Simulation summary

Within vdW-DF, TaIr2Ga (I4/mmm) (remark: doubtful: it includes the strain energy of another functional's geometry) is found to have a formation energy per atom of -0.51 eV per atom.

Within PBEsol+D3(BJ), CdKSbCl₆ (P312) is found to have a formation energy per atom of -1.32 eV per atom.

CdMg₂Te₃ (Cc) was studied in PBEsol, where its formation energy per atom equals -0.68 eV per atom.

ZnPd₂Sr (R3̄m) was studied in r2SCAN+SOC, where its formation energy per atom equals -0.61 eV per atom.

Within LDA, ordered Sn₀.₁Ge₀.₃Si₀.₆ (I4̄m2) is found to have a formation energy per atom of 0.06 eV per atom.

SnCuHf₂ (P4/mmm) was studied in LAK, where its formation energy per atom equals -0.08 eV per atom.

Pt₉Ti₂Hf (P3̄m1) was studied in r2SCAN+SOC, where its formation energy per atom equals -0.96 eV per atom.

GaAlIn₂N₃As (Cm) was studied in rSCAN (remark: doubtful: it includes the strain energy of another functional's geometry), where its formation energy per atom equals -0.33 eV per atom.

Mo4Pt3Cu (Cmm2) was studied in r2SCAN, where its formation energy per atom equals -0.21 eV per atom.

Au₃Nb₄ (P6/mmm) was studied in PET-OMat-S (machine-learned potential), where its formation energy per atom equals 0.05 eV per atom.

Sb₂Al₂N₃P (P3m1) was studied in rMS-RPBEl, where its formation energy per atom equals -0.19 eV per atom.

chalcopyrite zinc germanium dinitride was studied in PBEsol, where its formation energy per atom equals -0.33 eV per atom.

ZnLuAsO (P4/nmm) was studied in r2SCAN, where its formation energy per atom equals -1.97 eV per atom.

Within MS1, Fe₃ZnY₂ (R3̄m) (remark: doubtful) is found to have a formation energy per atom of -0.05 eV per atom.

Within r2SCAN, GeSi4C (Cm) is found to have a formation energy per atom of 0.19 eV per atom.

Within optPBE-vdW, Sn₂TaTi₃ (P3̄m1) is found to have a formation energy per atom of -0.26 eV per atom.